Simulation summary

Calculations on CaYAuSn in F-43m with DFT (r2SCAN) yield a states at Fermi level with spin-orbit coupling of 0.30 per eV per atom.

Calculations on WNiPt3 in C2/c with DFT (r2SCAN) yield a states at Fermi level with spin-orbit coupling of 0.79 per eV per atom and a cohesive energy with spin-orbit coupling of 5.74 eV/atom.